Calculated properties

PET-OMat-S (machine-learned potential) predicts that TeO2Se in P4/mmm has a Hill shear modulus of 38.39 GPa, an E_Hill of 94.12 GPa, a C11 of 260.1 GPa, a C12 of -7.06 GPa, a C13 of -3.84 GPa and a C33 of 88.21 GPa.
r2SCAN meta-GGA gives ordered Ti0.75Hf0.25O2 in Pm a calculated bandgap energy of 3.35 eV.
GGA-PBEsol gives ordered Ge0.5Si0.5O2 in I4_1/amd a density of 4.910 g/cc, an avg. NN distance r_NN of 1.673 Å, a cell parameter a of 5.993 Å, a cell parameter along the c axis of 6.204 Å and a mean distance d_avg of the 8 nearest atoms from the Ge site of 2.085 Å.
GGA-PBE predicts that CdI2-type IrTe2 (remark: without LO-TO splitting) has a highest Γ-point phonon frequency of 166 cm⁻¹.
LAK gives the manganese iron aluminum arsenide MnFeAlAs in P2_1 (+1% uniaxial strain along [100]) a net spin moment of 1.13 μB per atom.
GGA-PBE predicts that GaTaCGe in R3m has a heat of formation of 0.26 eV/atom.
GGA-PBE predicts that VNbCP in R3m has a lowest optical phonon frequency at Γ (imaginary shown as negative) of 210.1 cm⁻¹.
PET-OMat-S (machine-learned potential) predicts that RhIrAl2 in P4/mmm has a heat of formation of -1.02 eV/atom.